DFT results

DFT-PBE run on ordered Sc0.4In0.4Al0.2N(010) slab (#44), slab thickness = 6.9 Å finished: average distance from each atom to its closest neighbor = 2.199 Å, film thickness measured between the outermost atomic centers = 4.736 Å, closest atom–atom distance = 2.076 Å
DFT-PBE run on Nb2AsP (Imm2), (010) surface, 5.2 Å film finished: average distance from each atom to its closest neighbor = 2.519 Å, film thickness measured between the outermost atomic centers = 3.422 Å, closest atom–atom distance = 2.461 Å
DFT-PBE run on C3 Ta2 Ti1(10-10) slab (#164), slab thickness = 8.2 Å finished: average distance from each atom to its closest neighbor = 2.068 Å, film thickness measured between the outermost atomic centers = 6.888 Å, closest atom–atom distance = 2.013 Å
DFT-PBE run on ordered Sc0.5In0.5N(11-20) slab (#166), slab thickness = 9.9 Å finished: average distance from each atom to its closest neighbor = 2.167 Å, film thickness measured between the outermost atomic centers = 8.144 Å, closest atom–atom distance = 2.073 Å
DFT-PBE run on Ca3Cu2O4Cl2 (I4/mmm), (101) surface, 11.4 Å film finished: average distance from each atom to its closest neighbor = 2.216 Å, film thickness measured between the outermost atomic centers = 11.25 Å, closest atom–atom distance = 1.906 Å
DFT-PBEsol run on Se1 Ti1(100) slab (#62), slab thickness = 9.6 Å finished: average distance from each atom to its closest neighbor = 2.488 Å, film thickness measured between the outermost atomic centers = 9.809 Å, closest atom–atom distance = 2.451 Å
DFT-PBE run on SnO2 (I4/m), (100) surface, 10.8 Å film finished: average distance from each atom to its closest neighbor = 2.062 Å, film thickness measured between the outermost atomic centers = 10.48 Å, closest atom–atom distance = 2.019 Å
DFT-PBEsol run on ordered PtGe0.5Si0.5(100) slab (#31), slab thickness = 5.4 Å finished: average distance from each atom to its closest neighbor = 2.406 Å, film thickness measured between the outermost atomic centers = 3.785 Å, closest atom–atom distance = 2.365 Å
DFT-PBEsol run on BaAg2TiSe4 (I222), (001) surface, 8.4 Å film finished: average distance from each atom to its closest neighbor = 2.549 Å, film thickness measured between the outermost atomic centers = 7.117 Å, closest atom–atom distance = 2.391 Å
DFT-PBE run on Cl6 Cs1 Pt1 Rb1(110) slab (#216), slab thickness = 7.4 Å finished: average distance from each atom to its closest neighbor = 2.597 Å, film thickness measured between the outermost atomic centers = 6.680 Å, closest atom–atom distance = 2.339 Å
DFT-PBEsol run on wurtzite GaN(10-10) slab (#186), slab thickness = 5.5 Å finished: average distance from each atom to its closest neighbor = 1.843 Å, film thickness measured between the outermost atomic centers = 3.633 Å, closest atom–atom distance = 1.818 Å
DFT-r2SCAN run on Ba1 S2 Sn1(010) slab (#14), slab thickness = 6.2 Å finished: average distance from each atom to its closest neighbor = 2.678 Å, film thickness measured between the outermost atomic centers = 3.079 Å, closest atom–atom distance = 2.526 Å